Calculated properties

interstitial H in amorphous InGaZnO4 of low density (4.75 g/cm³), mean over samples | HSE06 (relaxed in HSE06) + transition-state theory with r²SCAN prefactors (remark: a learned potential made the glass; the activation energy is too high, to judge by measurements) | log D (base 10, D in cm²/s) for the +1 charge state at 100 °C: -21.8 | log D (base 10, D in cm²/s) for the +1 charge state at 200 °C: -17.5 | log D (base 10, D in cm²/s) for the +1 charge state at 300 °C: -14.7 | log D (base 10, D in cm²/s) for the +1 charge state at 400 °C: -12.8
interstitial H in amorphous In-Ga-Zn-O with an In:Ga:Zn atomic ratio of 2:1:1, averaged across samples | DD-PBE0 + transition-state theory with r²SCAN prefactors (remark: a learned potential made the glass; the activation energy is too high, to judge by measurements) | log D (base 10, D in cm²/s) for the +1 charge state at 100 °C: -18.8 | log D (base 10, D in cm²/s) for the +1 charge state at 200 °C: -15.1 | log D (base 10, D in cm²/s) for the +1 charge state at 300 °C: -12.7 | log D (base 10, D in cm²/s) for the +1 charge state at 400 °C: -11.0
an O vacancy in amorphous Ga-Zn oxide (Ga:Zn = 1:2), 156-atom sample no. 5 | DD-PBE0 + transition-state theory with r²SCAN prefactors (remark: a learned potential made the glass; not checked against measurements) | log D (base 10, D in cm²/s) for the +2 charge state at 100 °C: -21.9 | log D (base 10, D in cm²/s) for the +2 charge state at 200 °C: -17.2 | log D (base 10, D in cm²/s) for the +2 charge state at 300 °C: -14.1 | log D (base 10, D in cm²/s) for the +2 charge state at 400 °C: -11.9
amorphous indium gallium oxide (In:Ga = 3:1 in atomic ratio) with interstitial hydrogen, realization no. 8 of the 180-atom cell | HSE06 (relaxed in HSE06) + transition-state theory with r²SCAN prefactors (remark: a learned potential made the glass; the activation energy is too high, to judge by measurements) | log D (base 10, D in cm²/s) for the +1 charge state at 100 °C: -21.6 | log D (base 10, D in cm²/s) for the +1 charge state at 200 °C: -17.4 | log D (base 10, D in cm²/s) for the +1 charge state at 300 °C: -14.6 | log D (base 10, D in cm²/s) for the +1 charge state at 400 °C: -12.7